crystal & space group & case & method & remark & result \\
\hline
Si (Fd-3m) with Te on 1.85% of the Si sites (9.2×10²⁰ cm⁻³) & - & periodic array of neutral dopants, at the undoped r2SCAN lattice, no spin-orbit coupling & LAK on r2SCAN geometries & the same calculation in HSE06 missed its lab check & calculated ΔE$_{g}$ on doping (host-like band edges) -0.087 eV \\
clean Si(001)-2×1 with rebonded SB steps & - & reaction PH3(g) → PH2* + H* (dissociative adsorption) at the two atoms of the upper terrace's last dimer (bare Si and bare Si), 4.73 nm² cell & transition-state theory on RPBE//r2SCAN+rVV10 & r2SCAN+rVV10 missed its lab check on barriers; a bare dimer is flat rather than buckled in some state; the steps were kept buckled, though a level form with spins is lower in some methods & log₁₀ of the rate of crossing the barrier from the gas, per free site, in s⁻¹, at p = 1 Torr and T = 400 °C 2.1; log₁₀ of the rate of crossing the barrier from the gas, per free site, in s⁻¹, at p = 1 Torr and T = 600 °C 2.2; log₁₀ of the rate of crossing the barrier from the gas, per free site, in s⁻¹, at p = 1 Torr and T = 800 °C 2.3; log₁₀ of the rate of crossing the barrier from the gas, per free site, in s⁻¹, at p = 1 Torr and T = 1000 °C 2.4; log10[k(400 °C)/s⁻¹], starting from the adsorbed state 7.6; log10[k(600 °C)/s⁻¹], starting from the adsorbed state 8.7 \\
amorphous SiO$_{2}$ surface at a coverage of 4.1 OH per nm² & - & surface O atom (bonded to H and Si, and to Al of the adsorbate; donating an H bond to O; 0.1 Å below the adsorbate-free surface's top heavy atom) beside intact adsorbed AlCl3, adsorption density 0.69 nm⁻² & HSE06 ΔSCF on r2SCAN+rVV10 geometries & its lab check passed, but had no case like this; one small patch, and a learned potential made the glass; the surface is metastable, as it has a lower form & O 1s binding energy (referenced to the vacuum level of the adsorbate-free surface, calibrated to one measured line) 539.45 eV; E$_{B}$(O 1s) − E$_{B}$(substrate O 1s) 1.28 eV \\
isolated slab with 6 metal-atom layers built from bulk ferroelectric Pca21 HfO$_{2}$ in the (001) orientation & - & polarized along c, with F⁻ adsorbates on the positive surface and fluorine substituted for oxygen on the negative, each at a coverage of 1 per 26 Å² & one-shot HSE06 on r2SCAN+rVV10 orbitals and geometries & not checked against measurements; the k-mesh can miss a band edge & χ (bulk CBM, P⁺ surface) 1.27 eV; electron affinity (EA) based on the bulk conduction band edge, on the face with negative polarisation charge 2.24 eV \\
low-density a-InGaZnO$_{4}$ (ρ = 5.24 g/cm³) & - & Zn atom (neighbours O at 1.84, 1.86 and 1.87 Å; nearest metal Ga at 3.04 Å; 2.29 Å from the defect) at an O vacancy (charge +2; the missing O was bonded to 1 In and 3 Zn; nearest metals In at 2.2 Å, Zn at 2.3 Å, Zn at 2.4 Å, Zn at 2.5 Å and Ga at 3.6 Å) & r2SCAN ΔSCF & not checked against measurements; a learned potential made the glass; includes a lasting rearrangement of the glass; without the cell's charged background, about 0.2 eV higher per unit of positive charge & Zn 2p chemical shift in binding energy, referenced to the average of all Zn sites in the defect-free film 0.38 eV \\
the reaction Ru(PhEt)(chd)* → Ru(PhEt)* + chd* on Ru(10-15) & - & PhEt: ethylbenzene, chd: 1,3-cyclohexadiene & RPBE//rev-vdW-DF2 & this method puts whole depositions too far uphill; a bond is so stretched that an adsorbate may be little more than its pieces & reaction energy with each species adsorbed separately -0.87 eV \\
gaseous WHCl2⁺ & - & triplet, cation of: dichlorohydridotungsten & ωB97X-D3(BJ) & - & harmonic normal-mode frequency no. 1 of 6 counted from the lowest 74 1/cm; harmonic normal-mode frequency no. 2 of 6 counted from the lowest 92 1/cm; harmonic normal-mode frequency no. 3 of 6 counted from the lowest 477 1/cm; harmonic normal-mode frequency no. 4 of 6 counted from the lowest 482 1/cm; harmonic normal-mode frequency no. 5 of 6 counted from the lowest 663 1/cm; harmonic normal-mode frequency no. 6 of 6 counted from the lowest 2125 1/cm \\
gas-phase dissociation GaMe(OH)2 → Ga(OH)2 + CH3 & - & - & PBE0-D3(BJ)//ωB97X-D3(BJ) & not checked against measurements & bond dissociation energy at 0 K 3.14 eV \\
isolated neutral V–Ir atom pair & - & lowest-energy electronic solution found, vs. two non-interacting atoms & scalar-relativistic LDA & not checked against measurements; lacks spin-orbit coupling, which matters here & interaction energy at a separation of 1.6 Å -2.984 eV; interaction energy at a separation of 1.8 Å -6.392 eV \\
alpha-Al$_{2}$O$_{3}$ & - & Ru$_\text{i}$ center, overall spin moment 1 μB when the defect charge is +3, 0 μB when it is +2, metastable arrangement when it is +2 & HISS & from an extrapolated curve; such barriers missed their lab check, and real ones can be far lower & classical hole-capture energy barrier from the crossing of the configuration-coordinate curves, initial charge +2 0.72 eV \\
beta-Si3N4 & P63/m & P on Si's site next to interstitial H, net spin 0 μB at charge +2 and 1 μB at charge +1, in a metastable form at charge +2 & HISS & a lower electronic state was found; it has rearranged away from the named sites; one charge is never the lowest (negative U); the pair isn't bound at some charges; from an extrapolated curve; such values missed their lab check & reorganization energy in charge state +1, from the optimized geometry of charge state +2 2.99 eV \\
Si-doped wurtzite ZnO with Si on 4.17% of cation sites and charge-compensating vacancies on 4.17% of cation sites & - & fully relaxed, single Zn$_{44}$Si$_{2}$O$_{48}$ SQS & LDA & not checked against measurements & √(C$_{33}$^D/ρ) 6.30 km s⁻¹ \\
amorphous In-Ga oxide (In:Ga = 1:5) & - & O atom (bonded to 3 Ga; 2.88 Å from the defect) at interstitial H (charge -1; as H on metal; nearest metals Ga at 1.6 Å, Ga at 2.6 Å, Ga at 3.1 Å, Ga at 3.2 Å and Ga at 3.3 Å) & r2SCAN & such values missed their lab check; a learned potential made the glass; usually not the lowest form at this charge & ¹⁷O quadrupolar coupling constant C_Q 5.78 MHz; electric field gradient asymmetry parameter 0.57 \\
gaseous BMe2(O2CH) & - & name: (formato)dimethylborane & binary-encounter-Bethe (BEB) theory on Hartree-Fock orbitals with an ωB97M-V threshold & not checked against measurements & total electron impact ionisation cross-section at 12 eV 0.0962 Å²; total electron impact ionisation cross-section at 15 eV 0.728 Å²; total electron impact ionisation cross-section at 20 eV 3.01 Å²; total electron impact ionisation cross-section at 30 eV 6.88 Å²; total electron impact ionisation cross-section at 50 eV 10.5 Å²; total electron impact ionisation cross-section at 70 eV 11.5 Å² \\
atomic O adsorbed on hydroxylated monoclinic ZrO2(-111), with 2.3 terminal OH, 2.3 bridging OH and 2.3 H2O per nm² & - & 0.75/nm² coverage & r2SCAN+rVV10 & - & energy cost of deforming the surface to its adsorbed geometry 0.58 eV; interaction energy between the distorted adsorbate and distorted surface -3.18 eV; E$_{c}$^nl contribution to E$_{ads}$ -0.12 eV; adsorption ΔZPE 0.08 eV; ω$_{max}$ of the adsorbate (harmonic) 919 1/cm \\
SiGe & F$\bar{4}$3m, cubic & Ge recoil, 144-atom simulation box at 0 K, 4 bonded Si neighbours, knock-on along [0.17 -1 0.01] at 48° to the direction towards one of them, Si atom 4.3 Å forward along the recoil axis and 1.6 Å off it & r2SCAN molecular dynamics & not checked against measurements & excess energy of the relaxed damaged cell over the undamaged cell following a recoil of 18.8 eV 6.86 eV; excess energy of the relaxed damaged cell over the undamaged cell following a recoil of 20.6 eV 6.98 eV \\
In substituting for one Mo atom 0.7 Å beneath the stepped Mo(321) surface & - & - & BEEF-vdW on rescaled rev-vdW-DF2 geometries & the same calculation in rev-vdW-DF2 missed its lab check on pure metals; run without spin, though it may be magnetic & E$_{subst}$ for In replacing Mo, with μ(In) = E(InH$_{3}$, gas) − (3/2)E(H$_{2}$, gas) and μ(Mo) = E(solid Mo) per atom -2.94 eV; energy change on moving the impurity to this site from an equivalent site 4.0 Å below the surface -2.02 eV \\
amorphous Al2O3 on amorphous SiO2 & - & O atom (bonded to 2 Si at 1.58 to 1.62 Å with an angle of 137°; 0.8 Å into the amorphous SiO2 from the interface) in a stack & PBEsol ΔSCF on HSE06 geometries & atoms' shifts narrowly missed their lab check; one small model of the interface; includes this model's interface dipole & ΔE$_{B}$(O 1s) referenced to the average line position inside the a-Al$_{2}$O$_{3}$ layer 1.60 eV; initial-state O 1s core-level shift with respect to the average line position inside the a-Al$_{2}$O$_{3}$ 1.05 eV; ΔBE(O 1s) from final-state screening (vs. a-Al$_{2}$O$_{3}$ interior average) 0.55 eV \\
isolated slab with 6 metal-atom layers built from bulk ferroelectric Pca21 Hf$_{0.5}$Zr$_{0.5}$O$_{2}$ in the (010) orientation & - & [001] polar axis, layer-by-layer Hf/Zr ordering, adsorbate-free (2×1) cell & LDA on r2SCAN+rVV10 geometries & not checked against measurements & surface formation energy (mean of both faces) 1.91 J m-2; energy with respect to the bulk monoclinic (P21/c) phase 570.2 meV per cation; energy of the parent bulk crystal relative to the bulk monoclinic (P21/c) phase 43.3 meV per cation; vacuum-level difference ΔE$_{vac}$ between the two sides (absolute value) 0.00 eV \\
C & Fd$\bar{3}$m, cubic & O$_\text{C}$ center, charge +1, spin 1/2, about C3v symmetry, nucleus: C with 4 C at 1.54 to 1.55 Å, 2.52 Å from the atom with the most spin, mean of 6 alike & HSE06 & - & ¹³C hyperfine tensor eigenvalue with the smallest absolute value 8.65 MHz; A(¹³C) principal value (second largest in magnitude) 9.26 MHz; principal ¹³C hyperfine coupling constant of largest magnitude 13.1 MHz; core spin-polarisation contribution to the ¹³C Fermi contact term -0.93 MHz \\
alpha-Ge & - & W$_\text{Ge}$ center, charge state 0, 2 unpaired spins & PBEsol & from a small supercell, whose images affect the defect strongly; the host's gap nearly or wholly closes in this functional & isotropic on-site force constant of W 15.8 eV/Å² \\
gaseous TeO2Br⁻ & - & singlet, anion of: bromodioxotellurium & ωB97X-D3(BJ) & - & harmonic normal-mode frequency no. 1 of 6 counted from the lowest 143 1/cm; harmonic normal-mode frequency no. 2 of 6 counted from the lowest 152 1/cm; harmonic normal-mode frequency no. 3 of 6 counted from the lowest 229 1/cm; harmonic normal-mode frequency no. 4 of 6 counted from the lowest 308 1/cm; harmonic normal-mode frequency no. 5 of 6 counted from the lowest 875 1/cm; harmonic normal-mode frequency no. 6 of 6 counted from the lowest 876 1/cm \\
CH2NH adsorbed on Si-terminated tetragonal WSi2(112) & - & - & rev-vdW-DF2 & - & adsorption zero-point energy difference, adsorbed minus free state 0.07 eV; net Bader charge of the adsorbate -1.31 e; ΔΦ upon adsorption (1 adsorbate per 1.24 nm²) -0.32 eV; ω$_{max}$ of the adsorbate (harmonic) 3380 1/cm \\